CdZn2Te3 (Cc), neutral Zn vacancy; r2SCAN+rVV10; vacancy-induced change in total magnetic moment: 0.00 μB
cubic CsNbN<sub>2</sub> (Fd-3m), neutral missing N atom (v<sub>N</sub>); r2SCAN; vacancy-induced change in total magnetic moment: 0.65 μB
Li3BiTe3 (R-3), neutral Te vacancy; r2SCAN+rVV10; vacancy-induced change in total magnetic moment: 0.00 μB
Pb4Zr3TiO12 (I4mm), neutral O vacancy; HSE06; vacancy-induced change in total magnetic moment: 0.00 μB
tetragonal Ag<sub>2</sub>CuSbTe<sub>4</sub> (I-42m), neutral missing Cu atom (v<sub>Cu</sub>); r2SCAN+rVV10; vacancy-induced change in total magnetic moment: 0.00 μB
orthorhombic InTaO<sub>4</sub> (Pbcn), neutral missing O atom (v<sub>O</sub>); r2SCAN; vacancy-induced change in total magnetic moment: 0.00 μB
triclinic Sr<sub>2</sub>FeN<sub>2</sub> (P-1), neutral missing N atom (v<sub>N</sub>); r2SCAN; vacancy-induced change in total magnetic moment: 1 μB
Cd3Zn2TeSe4 (Imm2), neutral Cd vacancy; r2SCAN+rVV10; vacancy-induced change in total magnetic moment: 0.00 μB
CuCd2GaSeS3 (Cm), neutral Cu vacancy; r2SCAN; vacancy-induced change in total magnetic moment: 0.00 μB
AgZnInSe3 (C2221), neutral Ag vacancy; r2SCAN+rVV10; vacancy-induced change in total magnetic moment: 0.00 μB
hexagonal Hf<sub>2</sub>InN (P6<sub>3</sub>/mmc), neutral missing In atom (v<sub>In</sub>); r2SCAN; vacancy-induced change in total magnetic moment: 0.00 μB
monoclinic Cu<sub>2</sub>GaS<sub>3</sub> (Cc), neutral missing Cu atom (v<sub>Cu</sub>); r2SCAN+rVV10; vacancy-induced change in total magnetic moment: 0.00 μB
trigonal Ba<sub>2</sub>SnTe<sub>3</sub> (P-3m1), neutral missing Sn atom (v<sub>Sn</sub>); r2SCAN+rVV10; vacancy-induced change in total magnetic moment: 1.78 μB
monoclinic Rh<sub>2</sub>Al<sub>9</sub> (P2<sub>1</sub>/c), neutral missing Al atom (v<sub>Al</sub>); r2SCAN; vacancy-induced change in total magnetic moment: 0.00 μB
orthorhombic Ti<sub>3</sub>GaN (Cmcm), neutral missing N atom (v<sub>N</sub>); r2SCAN; vacancy-induced change in total magnetic moment: 0.00 μB
CaNiP2O7 (P-1), neutral O vacancy; r2SCAN+U; vacancy-induced change in total magnetic moment: 0.00 μB